A Zn atom (bonded to 4 O at 1.96 to 2.07 Å) (the lower in coupling of 2 such) in In-Ga-Zn oxide (amorphous, 1:3:6 metal atomic ratio) (defect-free quenched configuration #8) was studied in r²SCAN with semicore states (remark: such values missed their lab check; a learned potential made the glass), where its quadrupole coupling C_Q of ⁶⁷Zn equals -14.7 MHz.
Within r²SCAN with semicore states, a Zn atom (bonded to 4 O at 1.90 to 2.08 Å) in amorphous In-Zn oxide (In:Zn = 1:2) (defect-free, quenched sample 7) (remark: such values missed their lab check; a learned potential made the glass) is found to have a quadrupole coupling C_Q of ⁶⁷Zn of 39.7 MHz.
Within LAK on r²SCAN geometries, a Zn atom (bonded to 3 O; 3.45 Å from the defect) at an O vacancy holding one H (charge -1; as H on metal; the missing O was bonded to 4 Zn; nearest metals Zn at 1.6 Å, Zn at 1.8 Å, Zn at 2.1 Å, Zn at 2.3 Å and Zn at 3.1 Å) in amorphous oxide of Ga and Zn in the atomic ratio 1:5 (remark: such values missed their lab check; a learned potential made the glass; it may ionize in a larger cell; metals trap two of the electrons, and in HSE06 such forms are almost never as stable as charge +1) is found to have a quadrupole coupling C_Q of ⁶⁷Zn of 50.9 MHz.
Within r²SCAN with semicore states, a Zn atom (bonded to 4 O at 1.93 to 2.05 Å) in amorphous oxide of Ga and Zn in the atomic ratio 1:2 (defect-free quenched configuration #3) (remark: such values missed their lab check; a learned potential made the glass) is found to have a quadrupole coupling C_Q of ⁶⁷Zn of 40.9 MHz.
Within LAK on r²SCAN geometries, a Zn atom (bonded to 4 O; 2.38 Å from the defect) at interstitial H (charge +1; as a hydroxyl; nearest metals Zn at 2.4 Å, Zn at 2.5 Å, In at 2.6 Å, In at 2.7 Å and In at 2.7 Å) in amorphous oxide of In and Zn in the atomic ratio 1:3 (remark: such values missed their lab check; a learned potential made the glass) is found to have a quadrupole coupling C_Q of ⁶⁷Zn of 27.7 MHz.
Within LAK on r²SCAN geometries, a Zn atom (bonded to 4 O; 3.97 Å from the defect) at an O vacancy (charge 0; the missing O was bonded to 1 In and 3 Zn; nearest metals Zn at 1.3 Å, Zn at 1.5 Å, Zn at 2.1 Å, In at 2.6 Å and In at 3.4 Å) in amorphous oxide of In and Zn in the atomic ratio 1:5 (remark: such values missed their lab check; a learned potential made the glass; includes a lasting rearrangement of the glass) is found to have a quadrupole coupling C_Q of ⁶⁷Zn of 24.0 MHz.
A Zn atom (bonded to 5 O; to 4 O without the defect; 2.84 Å from the defect) at interstitial H (charge -1; as a hydroxyl; nearest metals Zn at 2.3 Å, Zn at 2.3 Å, Zn at 2.5 Å, Zn at 2.6 Å and Zn at 2.8 Å) in amorphous In-Ga-Zn oxide (In:Ga:Zn = 2:1:3) was studied in LAK on r²SCAN geometries (remark: such values missed their lab check; a learned potential made the glass; metals trap two of the electrons, and in HSE06 such forms are almost never as stable as charge +1; includes a lasting rearrangement of the glass), where its quadrupole coupling C_Q of ⁶⁷Zn equals -24.8 MHz.
Within LAK on r²SCAN geometries, a Zn atom (bonded to 4 O; 2.69 Å from the defect) at interstitial H (charge -1; as H on metal; nearest metals Ga at 1.6 Å, Zn at 1.7 Å, Zn at 2.7 Å, Ga at 2.7 Å and Ga at 3.2 Å) in amorphous Ga-Zn oxide (Ga:Zn = 1:1) (remark: such values missed their lab check; a learned potential made the glass; usually not the lowest form at this charge; includes a lasting rearrangement of the glass) is found to have a quadrupole coupling C_Q of ⁶⁷Zn of -29.7 MHz.